We ran PBE0-D3(BJ)//ωB97X-D3(BJ) on the gas-phase silylation reaction SnCl$_4$ + Si$_2$H$_6$ → Sn(SiH$_3$)Cl$_3$ + SiH$_3$Cl (remark: not checked against measurements) and found that its activation enthalpy at 298 K (from separated reactants, singlet path) is 150.3 kJ/mol.